Calculated properties

[DFT-LDA] wurtzite GaN with 16.7% Be and 16.7% Ge on the cation sublattice, zero pressure, one Ga32Be8Ge8N48 SQS (remark: not checked against measurements): electromechanical coupling kt² = 1.2 %
[r2SCAN+rVV10] wurtzite-structure GaN with 16.7% of its cation sites occupied by Fe, zero pressure, one Ga40Fe8N48 SQS (remark: not checked against measurements; an electronic state is unsure): electromechanical coupling kt² = 1.5 %
[DFT-LDA] wurtzite GaN with 16.7% Ca and 16.7% Zr on the cation sublattice, (0001) film, ε_xx = ε_yy = 0%, single SQS cell (Ga32Ca8Zr8N48) (remark: not checked against measurements): electromechanical coupling kt² = 8.7 %
[r2SCAN+rVV10] wurtzite-structure Zn0.67Mg0.33O with 16.7% of its cation sites occupied by Ca, zero pressure, one Zn24Mg16Ca8O48 SQS (remark: not checked against measurements): electromechanical coupling kt² = 24.3 %